At the PBEsol on r2SCAN+rVV10 geometries level, a shorted capacitor of polar (Pca21) HfO2 (001) between W(110) electrodes (8 cation planes thick, bcc W strained to fit the film, abrupt single-domain model, polarization counted from cubic fluorite, with 1/2 H added for each outermost cation at its top interface, polarized toward the top interface) (remark: not checked against measurements) shows an out-of-plane electric field Ez inside the film (negative if antiparallel to P) of 1.8 MV/cm. At the r2SCAN+rVV10 level, a shorted capacitor of wurtzite Al0.67Sc0.33N (0001) between Ru(0001) electrodes (8 cation planes thick, ordered alloy with zigzag chains of the rarer cation, hcp Ru strained to fit the film, abrupt single-domain model, with 1/3 N removed for each outermost cation at its top interface, polarized toward the top interface) (remark: not checked against measurements) shows an out-of-plane electric field Ez inside the film (negative if antiparallel to P) of -3.0 MV/cm. At the LDA on r2SCAN+rVV10 geometries level, a shorted capacitor of polar (Pca21) Hf0.5Zr0.5O2 (001) between W(110) electrodes (8 cation planes thick, ordered alloy, bcc W strained to fit the film, abrupt single-domain model, polarization counted from cubic fluorite, with Sc in place of all the outermost cations and 1/2 O removed for each outermost cation at its top interface, polarized toward the top interface) (remark: not checked against measurements; the film became distorted at an interface) shows an out-of-plane electric field Ez inside the film (negative if antiparallel to P) of -3.0 MV/cm. According to TASK on r2SCAN+rVV10 geometries, a polar orthorhombic Hf0.5Zr0.5O2(111) thin film (space group Pca2_1) with iridium (111) top and bottom electrodes shorted together (10 cation planes thick, ordered alloy, fcc Ir strained to fit the film, abrupt single-domain model, polarization counted from cubic fluorite) (remark: not checked against measurements) has an out-of-plane electric field Ez inside the film (negative if antiparallel to P) of 0.6 MV/cm. At the LDA on r2SCAN+rVV10 geometries level, a wurtzite Zn0.67Mg0.33O(0001) film sandwiched between Ni-terminated NiAl(001) electrodes under short-circuit conditions (8 cation planes thick, ordered alloy with zigzag chains of the rarer cation, CsCl-type NiAl strained to fit the film, abrupt single-domain model) (remark: not checked against measurements; a band edge is near the Fermi level in r2SCAN+rVV10, so carriers may spill into the film) shows an out-of-plane electric field Ez inside the film (negative if antiparallel to P) of 2.1 MV/cm. At the r2SCAN+rVV10 level, a zero-bias MIM junction of FE ZrO2(001) (Pca2_1) with Cu(111) on both sides (8 cation planes thick, fcc Cu strained to fit the film, abrupt single-domain model, polarization counted from cubic fluorite) (remark: not checked against measurements) shows an out-of-plane electric field Ez inside the film (negative if antiparallel to P) of 4.1 MV/cm. According to RPBE on r2SCAN+rVV10 geometries, a zero-bias MIM junction of FE Hf0.5Zr0.5O2(111) (Pca2_1) with Ru(0001) on both sides (6 cation planes thick, ordered alloy, hcp Ru strained to fit the film, abrupt single-domain model, polarization counted from cubic fluorite, with Zn in place of all the outermost cations and 1 O removed for each outermost cation at its top interface, polarized toward the top interface) (remark: not checked against measurements) has an out-of-plane electric field Ez inside the film (negative if antiparallel to P) of 5.0 MV/cm. According to TASK on r2SCAN+rVV10 geometries, a wurtzite Al0.67Sc0.33N(0001) film sandwiched between Ti-terminated TiN(111) electrodes under short-circuit conditions (8 cation planes thick, ordered alloy with zigzag chains of the rarer cation, rock-salt TiN strained to fit the film, abrupt single-domain model, with 1/3 N removed and 1/3 O added for each outermost cation at its top interface, polarized toward the top interface) (remark: not checked against measurements; the electrode is strained by up to 5.6%) has an out-of-plane electric field Ez inside the film (negative if antiparallel to P) of 0.8 MV/cm. According to LDA on r2SCAN+rVV10 geometries, a shorted capacitor of polar (Pca21) Hf0.5Zr0.5O2 (001) between Ti-ended TiN(111) electrodes (8 cation planes thick, ordered alloy, rock-salt TiN strained to fit the film, abrupt single-domain model, polarization counted from cubic fluorite) (remark: not checked against measurements; the film became distorted at an interface) has an out-of-plane electric field Ez inside the film (negative if antiparallel to P) of -2.6 MV/cm. At the PBEsol on r2SCAN+rVV10 geometries level, a wurtzite AlN(0001) film sandwiched between two Cr(111) electrodes under short-circuit boundary conditions (8 cation planes thick, bcc Cr strained to fit the film, abrupt single-domain model) (remark: not checked against measurements; an electrode reconstructed) shows an out-of-plane electric field Ez inside the film (negative if antiparallel to P) of 2.3 MV/cm. According to LDA on r2SCAN+rVV10 geometries, a wurtzite Al0.75Y0.25N(0001) film sandwiched between Zr-terminated ZrN(111) electrodes under short-circuit conditions (8 cation planes thick, ordered alloy with zigzag chains of the rarer cation, rock-salt ZrN strained to fit the film, abrupt single-domain model) (remark: not checked against measurements; carriers spilled into the film in r2SCAN+rVV10, so barriers and fields reflect a pinned band edge, not the interface) has an out-of-plane electric field Ez inside the film (negative if antiparallel to P) of 8.6 MV/cm. At the PBEsol on r2SCAN+rVV10 geometries level, a shorted capacitor of tetragonal (P4mm) BaTiO3 (001) between V(001) electrodes (17 cation planes thick, ending in BaO, bcc V strained to fit the film, started as one domain, polarity named as it started) (remark: not checked against measurements; the electrode is strained by up to 5.9%; the film split into two opposed domains, so its polarization and field are only means; carriers spilled into the film in r2SCAN+rVV10, so barriers and fields reflect a pinned band edge, not the interface; rough, as the potential in the film isn't linear) shows an out-of-plane electric field Ez inside the film (negative if antiparallel to P) of -0.1 MV/cm. At the TASK on r2SCAN+rVV10 geometries level, a zero-bias MIM junction of FE HfO2(001) (Pca2_1) with Mo(110) on both sides (8 cation planes thick, bcc Mo strained to fit the film, abrupt single-domain model, polarization counted from cubic fluorite, with 1 O added for each outermost cation at its top interface, polarized away from the top interface) (remark: not checked against measurements) shows an out-of-plane electric field Ez inside the film (negative if antiparallel to P) of -0.6 MV/cm. According to r2SCAN+rVV10, a zero-bias MIM junction of FE ZrO2(001) (Pca2_1) with W(110) on both sides (8 cation planes thick, bcc W strained to fit the film, abrupt single-domain model, polarization counted from cubic fluorite, with 1/2 O removed for each outermost cation at its top interface, polarized away from the top interface) (remark: not checked against measurements) has an out-of-plane electric field Ez inside the film (negative if antiparallel to P) of 2.9 MV/cm. At the r2SCAN+rVV10 level, a ferroelectric Pca2_1 Hf0.5Zr0.5O2(001) film sandwiched between Mo-terminated MoN(0001) electrodes under short-circuit conditions (8 cation planes thick, ordered alloy, NiAs-type MoN strained to fit the film, abrupt single-domain model, polarization counted from cubic fluorite) (remark: not checked against measurements; the electrode is strained by up to 8.1%) shows an out-of-plane electric field Ez inside the film (negative if antiparallel to P) of 5.4 MV/cm. According to r2SCAN+rVV10, a shorted capacitor of tetragonal (P4mm) BaTiO3 (001) on SrO-ended SrRuO3(001) and under Ag(001) (17 cation planes thick, ending in TiO2, cubic perovskite SrRuO3 and fcc Ag strained to fit the film, abrupt single-domain model, polarized away from the top interface) (remark: not checked against measurements; sensitive to spin; carriers spilled into the film in r2SCAN+rVV10, so barriers and fields reflect a pinned band edge, not the interface) has an out-of-plane electric field Ez inside the film (negative if antiparallel to P) of 0.5 MV/cm. At the PBEsol on r2SCAN+rVV10 geometries level, a wurtzite Al0.67Sc0.33N(0001) film sandwiched between two Mo(110) electrodes under short-circuit boundary conditions (8 cation planes thick, ordered alloy with zigzag chains of the rarer cation, bcc Mo strained to fit the film, abrupt single-domain model, with Pt in place of the metal of the electrode's first plane at its top interface, polarized toward the top interface) (remark: not checked against measurements; an electrode reconstructed) shows an out-of-plane electric field Ez inside the film (negative if antiparallel to P) of 3.1 MV/cm. According to r2SCAN+rVV10, a shorted capacitor of wurtzite Al0.67Sc0.33N (0001) on Mo(110) and under Ru(0001) (8 cation planes thick, ordered alloy with zigzag chains of the rarer cation, bcc Mo and hcp Ru strained to fit the film, abrupt single-domain model, polarized away from the top interface) (remark: not checked against measurements) has an out-of-plane electric field Ez inside the film (negative if antiparallel to P) of -1.2 MV/cm. At the LDA on r2SCAN+rVV10 geometries level, a shorted capacitor of polar (Pca21) Hf0.5Zr0.5O2 (111) between Pt(111) electrodes (6 cation planes thick, ordered alloy, fcc Pt strained to fit the film, abrupt single-domain model, polarization counted from cubic fluorite, with Si in place of all the outermost cations at its top interface, polarized toward the top interface) (remark: not checked against measurements; an electrode reconstructed; rough, as the potential in the film isn't linear) shows an out-of-plane electric field Ez inside the film (negative if antiparallel to P) of -2.7 MV/cm. According to r2SCAN+rVV10, a wurtzite AlN(0001) film sandwiched between two Pt(111) electrodes under short-circuit boundary conditions (8 cation planes thick, fcc Pt strained to fit the film, abrupt single-domain model, with 1/3 N added for each outermost cation at its top interface, polarized toward the top interface) (remark: not checked against measurements; an electrode reconstructed) has an out-of-plane electric field Ez inside the film (negative if antiparallel to P) of -2.7 MV/cm. At the LDA on r2SCAN+rVV10 geometries level, a shorted capacitor of wurtzite Al0.67Sc0.33N (0001) on Pt(111) and under Nb-ended NbN(111) (8 cation planes thick, ordered alloy with zigzag chains of the rarer cation, fcc Pt and rock-salt NbN strained to fit the film, abrupt single-domain model, polarized away from the top interface) (remark: not checked against measurements; the top electrode is strained by up to 5.0%) shows an out-of-plane electric field Ez inside the film (negative if antiparallel to P) of 5.1 MV/cm. At the PBEsol on r2SCAN+rVV10 geometries level, a zero-bias MIM junction of FE ZrO2(001) (Pca2_1) with Pd(111) on both sides (8 cation planes thick, fcc Pd strained to fit the film, abrupt single-domain model, polarization counted from cubic fluorite) (remark: not checked against measurements; the electrode is strained by up to 5.9%) shows an out-of-plane electric field Ez inside the film (negative if antiparallel to P) of 3.7 MV/cm. At the r2SCAN+rVV10 level, an MFM capacitor of tetragonal (P4mm) PbZr0.5Ti0.5O3 (001) with its TiC(001) top and bottom electrodes shorted (16 cation planes thick, ending in (Zr,Ti)O2 below and PbO above, ordered alloy, rock-salt TiC strained to fit the film, abrupt single-domain model, polarized away from the top interface) (remark: not checked against measurements; the electrode is strained by up to 7.7%; carriers spilled into the film in r2SCAN+rVV10, so barriers and fields reflect a pinned band edge, not the interface) shows an out-of-plane electric field Ez inside the film (negative if antiparallel to P) of -5.0 MV/cm. At the TASK on r2SCAN+rVV10 geometries level, a ferroelectric Pca2_1 HfO2(001) film sandwiched between Ti-terminated TiN(111) electrodes under short-circuit conditions (8 cation planes thick, rock-salt TiN strained to fit the film, abrupt single-domain model, polarization counted from cubic fluorite, with 1/2 O added for each outermost cation at its top interface, polarized toward the top interface) (remark: not checked against measurements) shows an out-of-plane electric field Ez inside the film (negative if antiparallel to P) of -1.8 MV/cm.